Calculated properties

According to r2SCAN+rVV10//rev-vdW-DF2, CH₃C(CH)OH/Ir(100) (remark: the same calculation in rev-vdW-DF2 missed its lab check) has a formation energy relative to CH₄(g), H₂O(g) and H₂(g) of 1.94 eV.

At the optB88-vdW//rev-vdW-DF2 level, RhCl(CO) on CO-precovered Rh(211) (5.6 CO/nm²) (lateral cell area: 1.07 nm²) (remark: the same calculation in rev-vdW-DF2 missed its lab check on clean surfaces; an adsorbed state may be short-lived) shows a ΔEf (vs. Rh(s), CH₄(g), H₂O(g), HCl(g), H₂(g)) of 0.05 eV and an E_ads − E_ads(clean surface), positive if weaker of 0.57 eV.